formula; symmetry; case; theory; remark; highest occupied electronic state of the two cores, referenced to the bulk valence band edge (bulk Eg = 1.85 eV) [eV]; LUMO energy above the bulk valence-band edge, both cores considered, with a bulk bandgap of 1.85 eV [eV]
cubic gallium phosphide (GaP); #216; 30-degree Shockley partial, Burgers vector 1/6⟨112⟩, line along ⟨110⟩, glide plane (111), core structure: glide set, with its core atoms paired along the line, dipole array with cores 19 Å apart; DFT-r2SCAN; the same calculation in HSE06 missed its lab check; 0.29; 1.47